We ran r2SCAN+rVV10 on interstitial Fe in ZnTe in F-43m and found that its shortest Fe–Zn separation, defect charge +2 is 2.76 angstrom and its shortest Fe–Zn separation, defect charge +1 is 2.68 angstrom.